Computed values

gaseous tBuCl, name: tert-butyl chloride
functional: r2SCAN-D4//ωB97X-D3(BJ)
remark: this method's mean absolute error is over its lab check's limit
IP_vert: 10.34 eV

gaseous AlMeI2, name: diiodo(methyl)aluminium
functional: PBE0-D3(BJ)//ωB97X-D3(BJ)
IP_vert: 9.20 eV
first adiabatic ionization energy: 8.96 eV

gaseous HfF4, name: hafnium tetrafluoride
functional: r2SCAN-D4//ωB97X-D3(BJ)
remark: not checked against measurements
IP_vert: 13.82 eV
first adiabatic ionization energy: 13.72 eV
EA_ad: 0.43 eV
vertical photodetachment energy of the anion: 2.19 eV

gaseous Si(NH2)(NMe2)3, name: aminotris(dimethylamino)silane
functional: r2SCAN-D4//ωB97X-D3(BJ)
remark: not checked against measurements
IP_vert: 7.08 eV
first adiabatic ionization energy: 6.71 eV

gaseous Zn(OtBu), name: (tert-butoxo)zinc
functional: CCSD(T)//ωB97X-D3(BJ)
remark: not checked against measurements
IP_vert: 8.11 eV
EA_vert: 1.53 eV
EA_ad: 1.71 eV
vertical photodetachment energy of the anion: 2.01 eV

gaseous Si(O)MeCl, name: chloro(methyl)oxosilicon
functional: r2SCAN-D4//ωB97X-D3(BJ)
remark: not checked against measurements
IP_vert: 10.47 eV
first adiabatic ionization energy: 9.97 eV
EA_ad: 1.17 eV
vertical photodetachment energy of the anion: 2.22 eV

gaseous YCl2(OMe), name: dichloro(methoxo)yttrium
functional: ωB97M-V//ωB97X-D3(BJ)
remark: not checked against measurements
IP_vert: 10.57 eV
first adiabatic ionization energy: 9.76 eV
EA_vert: 0.83 eV
EA_ad: 0.99 eV
vertical photodetachment energy of the anion: 1.19 eV

gaseous AsH2(NHMe), name: (methylamino)arsine
functional: B2GP-PLYP-D3(BJ)//ωB97X-D3(BJ)
remark: not checked against measurements
IP_vert: 9.14 eV
first adiabatic ionization energy: 8.20 eV

gaseous Rh(iPr-amd)(CO)2, name: dicarbonyl(N,N'-diisopropylacetamidinato)rhodium
functional: PBE0-D3(BJ)//ωB97X-D3(BJ)
remark: not checked against measurements
IP_vert: 7.28 eV
first adiabatic ionization energy: 6.95 eV
EA_ad: 0.42 eV
vertical photodetachment energy of the anion: 1.39 eV

gaseous ZnMe2(thf), name: dimethyl(tetrahydrofuran)zinc
functional: PBE0-D3(BJ)//ωB97X-D3(BJ)
remark: not checked against measurements
IP_vert: 8.55 eV
first adiabatic ionization energy: 7.52 eV

gaseous TiF(OH)2, name: fluorodihydroxotitanium
functional: CCSD(T)//ωB97X-D3(BJ)
remark: not checked against measurements; a large triples correction
IP_vert: 8.25 eV

gaseous GeMe3(CH2tBu), name: trimethyl(neopentyl)germane
functional: PBE0-D3(BJ)//ωB97X-D3(BJ)
remark: not checked against measurements
IP_vert: 9.18 eV
first adiabatic ionization energy: 8.27 eV

gaseous Ir(MeCp), name: (methylcyclopentadienyl)iridium
functional: PBE0-D3(BJ)//ωB97X-D3(BJ)
remark: not checked against measurements
IP_vert: 6.39 eV
first adiabatic ionization energy: 6.22 eV
EA_vert: 0.96 eV
EA_ad: 1.08 eV
vertical photodetachment energy of the anion: 1.16 eV

gaseous Zn(OtBu)2, name: bis(tert-butoxo)zinc
functional: B2GP-PLYP-D3(BJ)//ωB97X-D3(BJ)
remark: not checked against measurements
IP_vert: 9.44 eV
first adiabatic ionization energy: 9.00 eV
EA_ad: 0.39 eV
vertical photodetachment energy of the anion: 1.67 eV

gaseous Zr(OiPr)3, name: triisopropoxozirconium
functional: B2GP-PLYP-D3(BJ)//ωB97X-D3(BJ)
remark: not checked against measurements
IP_vert: 5.79 eV
first adiabatic ionization energy: 5.55 eV
EA_vert: 0.24 eV
EA_ad: 0.29 eV
vertical photodetachment energy of the anion: 0.32 eV

gaseous RuH, name: ruthenium monohydride
functional: CCSD(T)//ωB97X-D3(BJ)
remark: not checked against measurements; not a one-electron transition, so may not be a spectrum's first strong band
IP_vert: 8.16 eV